Computed values

## WMoBi2Cl2 (P-6m2, hexagonal)
rVV10 results
volume: 23 Å³ per atom

## Ti2MoVSi4 (Pmm2, orthorhombic), under biaxial strain of -1.5% in the (010) plane
PET-OMAD-S (machine-learned potential) results
strain energy: 4.867 meV atom⁻¹
average in-plane stress (σ_xx + σ_yy)/2 (tensile > 0): -4.030 GPa

## MoSTe (P3m1, trigonal), under biaxial strain of +1.5% in the (0001) plane
DFT-LDA results
average DOS within approximately ±0.4 eV of the Fermi level: 0.123 states/eV per atom

## SnZnS2 (Pm), +2% uniaxial strain along [100]
rVV10 results
distance from tin to the furthest atom in its first coordination sphere: 2.693 angstrom
avg. transverse strain ε_T: -0.330 %

## ScAl3O6 (R3, rhombohedral)
DFT (PBEsol) results
modulus of rigidity (Hill average): 120.0 GPa
Young's modulus (Voigt–Reuss–Hill average): 304.4 GPa
elastic stiffness coefficient c11: 411.6 GPa
elastic stiffness coefficient c12: 172.0 GPa
elastic stiffness coefficient c13: 115.9 GPa

## AlB5P6 (Amm2, orthorhombic), under an applied pressure of 2 GPa
r2SCAN meta-GGA results
average DOS within approximately ±0.4 eV of the Fermi level: 0.065 states/eV per atom

## Ti2N2ClBr (Pmm2, orthorhombic), under biaxial strain of -1.5% in the (001) plane
MACE-MPA-0+D3(BJ) (machine-learned potential) results
volume: 17 Å³ per atom

## Bi2O2Se (I4/mmm, tetragonal)
PET-MAD-S 1.6 (machine-learned potential) results
lowest ω_opt(Γ) (< 0 if imaginary): 39.95 cm^-1

## ordered Sn0.5Si0.5O2 (F-43m, cubic)
SevenNet-0+D3(BJ) (machine-learned potential) results
incompressibility: 104 GPa

## NaLaHf2O6 (Amm2, orthorhombic)
DFT (PBE) results
unit-cell edge length a: 8.278 angstrom
unit-cell parameter b: 5.768 angstrom
lattice parameter c: 5.835 angstrom
mass per unit volume: 7.330 g/cm^3
average nearest-neighbor distance ⟨d_NN⟩: 2.141 angstrom
smallest first-neighbour distance of sodium: 2.507 angstrom

## CSi3 (Fmm2, orthorhombic)
DFT (PBEsol) results
E_form: 0.2 eV per atom

## ceria (CeO2) (Fm-3m), -1% biaxial strain in the (111) plane
SevenNet-0 (machine-learned potential) results
strain energy: 1.728 meV atom⁻¹
average in-plane stress (σ_xx + σ_yy)/2 (tensile > 0): -2.071 GPa